Calculated properties

Crystal	Symmetry	System	Theory	Remark	Result
intermetallic Ti2MoZn3	P4/mmm	-	rev-vdW-DF2	-	calculated energy band gap 0.00 eV
OsNO2F6	Cmmm	external pressure of 6 GPa	rVV10	without LO-TO splitting	highest phonon wavenumber at q = 0 (without LO–TO splitting) 2328 cm⁻¹
Sc3InY2N6 (scandium indium yttrium nitride)	Pmmm	-	DFT-HSE06	-	calculated minimum direct energy gap 1.519 eV
intermetallic BaCu2Ni	R3m	-	DFT-PBEsol	without LO-TO splitting	highest phonon wavenumber at q = 0 (without LO–TO splitting) 247 cm⁻¹
MgCdSi2Sb4	I-4	-	Hartree-Fock	-	Voigt–Reuss–Hill shear modulus 33.05 GPa; E_VRH 81.90 GPa; single-crystal elastic constant C11 86.32 GPa; single-crystal elastic constant C12 34.00 GPa; single-crystal elastic constant C13 38.22 GPa; single-crystal elastic constant C33 77.16 GPa
GaAlSSe2	Cc	(001) in-plane biaxial strain of -4.5%, no out-of-plane cell relaxation	PET-MAD-S 1.6 (machine-learned potential)	-	energy relative to the unstrained structure 32.90 meV/atom; average in-plane normal stress (+ tensile, − compressive) -5.543 GPa
GaAlInB2N5	Cm	-0.8% (001) biaxial strain	DFT-PBEsol	-	static dielectric constant 13.2
NbMoGe4 (niobium molybdenum germanide)	C2/m	-	DFT-HSE06	-	average volume per atom 15.4 A^3/atom